DFT results

Compound & Symmetry & Case & Theory & Remark & Result \\
\hline
wurtzite AlN & P63mc & Sc on Al's site next to a vacancy of Al, charge 0, spin 3/2, about Cs symmetry, nucleus: N with 2 Al at 1.83 Å and 1 Sc at 2.00 Å, 3.23 Å from the atom with the most spin & r2SCAN on HSE06 geometries & in a test radical the isotropic part was over 25% off the all-electron value & isotropic ¹⁴N hyperfine coupling a 13.7 MHz; axial ¹⁴N hyperfine coupling b (A∥ = a + 2b) 6.73 MHz \\
hexagonal boron nitride & - & pair made of an aluminum substitutional on boron and a silicon substitutional on boron, at the measured lattice, charge 0, spin 1/2, about C1 symmetry, nucleus: N with 2 B at 1.43 to 1.44 Å and 1 Si at 1.71 Å, 1.71 Å from the atom with the most spin & HSE06 & - & isotropic ¹⁴N hyperfine coupling a 18.4 MHz; axial ¹⁴N hyperfine coupling b (A∥ = a + 2b) 2.86 MHz; quadrupole coupling eQVzz/h of ¹⁴N -1.01 MHz; field-gradient asymmetry η 0.30; net spin on the atom (in its Voronoi cell) 0.054 electrons; net s spin on the atom (in its PAW sphere) 0.006 electrons \\
beta-trisilicon tetranitride & P6$_{3}$/m & iridium substitutional on silicon, charge 0, spin 1/2, about Cs symmetry, nucleus: N with 2 Si at 1.69 to 1.71 Å and 1 Ir at 1.97 Å, 1.97 Å from the atom with the most spin, mean of 2 alike & HSE06 & - & isotropic ¹⁴N hyperfine coupling a 4.72 MHz; axial ¹⁴N hyperfine coupling b (A∥ = a + 2b) 5.11 MHz; quadrupole coupling eQVzz/h of ¹⁴N -2.72 MHz; field-gradient asymmetry η 0.80; net spin on the atom (in its Voronoi cell) 0.093 electrons; net s spin on the atom (in its PAW sphere) 0.002 electrons \\
wurtzite GaN & P63mc & Sn on Ga's site next to interstitial H, charge +1, spin 1/2, about Cs symmetry, nucleus: N with 3 Ga at 1.95 to 1.96 Å and 1 Sn at 2.07 Å, 2.07 Å from the atom with the most spin, mean of 2 alike & HSE06 & this charge is never the stable one & isotropic ¹⁴N hyperfine coupling a 27.5 MHz; axial ¹⁴N hyperfine coupling b (A∥ = a + 2b) 5.08 MHz; quadrupole coupling eQVzz/h of ¹⁴N 0.63 MHz; field-gradient asymmetry η 0.18; net spin on the atom (in its Voronoi cell) 0.099 electrons; net s spin on the atom (in its PAW sphere) 0.010 electrons \\
baddeleyite (zirconium(IV) oxide) & - & pair made of a nitrogen substitutional on oxygen and a nitrogen substitutional on oxygen, charge +2, spin 1, on the O site with 3 Zr at a mean 2.09 Å and the O site with 3 Zr at a mean 2.09 Å, about C1 symmetry, nucleus: N with 1 N at 1.26 Å and 2 Zr at 2.23 to 2.28 Å, part of the defect and with the most spin & DD-PBE0 on HSE06 geometries & the ground state is unsure & isotropic ¹⁴N hyperfine coupling a 11.5 MHz; axial ¹⁴N hyperfine coupling b (A∥ = a + 2b) -11.1 MHz; net spin on the atom (in its Voronoi cell) 0.833 electrons \\
sinoite (disilicon dinitride oxide) & - & pair made of a boron substitutional on silicon and a nitrogen-on-oxygen antisite defect, charge +1, spin 1/2, about C1 symmetry, nucleus: N with 1 N at 1.53 Å and 3 Si at 1.77 to 1.83 Å, 1.53 Å from the atom with the most spin & r2SCAN on HSE06 geometries & in a test radical the isotropic part was over 25% off the all-electron value & isotropic ¹⁴N hyperfine coupling a 2.22 MHz; axial ¹⁴N hyperfine coupling b (A∥ = a + 2b) 3.65 MHz \\
anatase (titanium(IV) oxide) & - & pair made of an aluminum substitutional on titanium and a nitrogen substitutional on oxygen, charge +1, spin 1/2, about Cs symmetry, nucleus: N with 1 O at 1.33 Å, 1 Al at 1.88 Å and 1 Ti at 1.95 Å, part of the defect and with the most spin & r2SCAN on HSE06 geometries & in a test radical the isotropic part was over 25% off the all-electron value & isotropic ¹⁴N hyperfine coupling a 43.8 MHz; axial ¹⁴N hyperfine coupling b (A∥ = a + 2b) 34.2 MHz \\
c-diindium trioxide & - & pair made of an aluminum substitutional on indium and a nitrogen substitutional on oxygen, charge +2, spin 1/2, on the In site with 6 O at a mean 2.19 Å, about C1 symmetry, nucleus: N with 1 O at 1.37 Å, 1 Al at 1.91 Å and 1 In at 2.53 Å, part of the defect and with the most spin & DD-PBE0 on HSE06 geometries & - & isotropic ¹⁴N hyperfine coupling a 28.5 MHz; axial ¹⁴N hyperfine coupling b (A∥ = a + 2b) 35.6 MHz; quadrupole coupling eQVzz/h of ¹⁴N -5.98 MHz; net spin on the atom (in its Voronoi cell) 0.711 electrons \\